Computed values

SevenNet-0+D3(BJ) (machine-learned potential) predicts that a neutral bismuth-site vacancy (V_Bi) in Li3Bi (lithium bismuthide) (P6_3/mmc, #194) (Li-rich case, periodic cell with 24 atoms) has a formation energy E_f of 0.37 eV.